Task: estimate the r2SCAN molecular dynamics result for one impact of a neutral 25 eV He atom on clean (100)-oriented tungsten surface (target at 0 K, bombarded at normal incidence, line of incidence 1.45 Å from W in the surface plane and 1.35 Å from W 1.5 Å beneath it, depth zero at the highest host atom, negative on the vacuum side) (remark: the total energy wasn't well conserved; one trajectory, not a mean).
Answer: projectile's kinetic energy 0.4 fs into the simulation 24.96 eV, projectile's kinetic energy 2.2 fs into the simulation 24.86 eV, projectile's kinetic energy 4.1 fs into the simulation 24.60 eV, projectile's kinetic energy 6 fs into the simulation 24.00 eV, projectile's kinetic energy 8 fs into the simulation 22.13 eV and projectile's kinetic energy 10 fs into the simulation 19.82 eV

Q: What does r2SCAN molecular dynamics give for one impact of a neutral 25 eV F atom on fluorinated monoclinic HfO2(-111), with 18.3 F per nm² (incident along the normal, aimed at a point 0.1 Å from the highest Hf atom, on a line that passes 0.54 Å from F 1.8 Å above the top and 0.10 Å from Hf at the top, slab at 0 K, depths below the host's highest atom, negative above it) (remark: one trajectory, not a mean)?
A: The projectile's kinetic energy 0.6 fs into the simulation is 25.02 eV, the projectile's kinetic energy 4.5 fs into the simulation is 25.06 eV, the projectile's kinetic energy 8.5 fs into the simulation is 23.96 eV, the projectile's kinetic energy 12.9 fs into the simulation is 14.11 eV, the projectile's kinetic energy 14.4 fs into the simulation is 10.38 eV and the projectile's kinetic energy 19.7 fs into the simulation is 9.62 eV.

Task: estimate the r2SCAN molecular dynamics result for one impact of a neutral 50 eV Ar atom on α-cristobalite SiO2(101) with 4.9 single silanols per nm², after adding 2.5 HCl per nm² (incident along the normal, on a line that passes 1.64 Å from O 0.3 Å below the top and 1.97 Å from H at the top, slab at 0 K, depths below the host's highest atom, negative above it) (remark: one trajectory, not a mean).
Answer: projectile's kinetic energy 26.1 fs into the simulation 44.48 eV, projectile's kinetic energy 30.5 fs into the simulation 41.53 eV, projectile's kinetic energy 40.1 fs into the simulation 14.91 eV, projectile's kinetic energy 49.9 fs into the simulation 10.41 eV, projectile's kinetic energy 106.9 fs into the simulation 1.82 eV and projectile's kinetic energy 285.9 fs into the simulation 1.16 eV